* CuAl2 [I4/mcm, no. 140], Sn-on-Cu substitution: PBEsol (remark: not checked against measurements) relative formation energy of Sn (most stable site = 0) under extreme Cu-rich conditions, at which a native defect forms at no energy cost 1.96 eV, relative formation energy of Sn (most stable site = 0) under extreme Al-rich conditions, at which a native defect forms at no energy cost 0.63 eV, ΔE_f relative to the most stable Sn site (midpoint chemical potentials) 1.30 eV